Calculated properties

We ran HISS on the (010) surface plane of monoclinic Ba2CN2I2 [C2/m, monoclinic] (film thickness 11.9 Å) (remark: doubtful: the cells may differ in a second way, such as a distortion that only some of them made, so their differences needn't come from the stated change) and found that its theoretical minimum direct band gap is 4.608 eV.
We ran HSE06 on a (11-20)-oriented slab of NiF3 (about 10 Å thick, with hydrogen in place of the outermost fluorine) and found that its theoretical E_gap is 1.38 eV.
When MoCo2Pt [I-4m2] is calculated with PBEsol, the magnetic moment is 0.39 Bohr magnetons per atom.
When the (0001) surface plane of rhombohedral MnNi3 [R-3m, rhombohedral] (film thickness 16.2 Å) is calculated with HSE06 (remark: doubtful: it includes the strain energy of another functional's geometry), the surface formation energy is 1.65 J m-2.
We ran PBEsol on Ca2Pt3NiGe4 [P-4m2] and found that its mean density of states in a window of roughly ±0.4 eV centred on E_F is 0.496 states/eV per atom.
We ran MACE-MPA-0 (machine-learned potential) on cubic BaSrCrNbO6 [F-43m, cubic] (remark: not the ground state; doubtful: the cell and its end members may not have kept one structure) and found that its Ba2CrNbO6–Sr2CrNbO6 mixing energy (Fm-3m endmembers as reference) is 4.860 meV atom⁻¹.
When the (10-10) surface plane of hexagonal Mg6Y2Zr [P6/mmm, hexagonal] (film thickness 7.7 Å) is calculated with HSE06, the theoretical E_gap is 0.00 eV.
When monoclinic Zr3SnS8 [Cm, monoclinic] is calculated with r²SCAN+D3(BJ), the average distance from Sn to its 6 nearest neighbors is 2.571 Å and the average distance from Zr to its 6 nearest neighbors is 2.567 Å.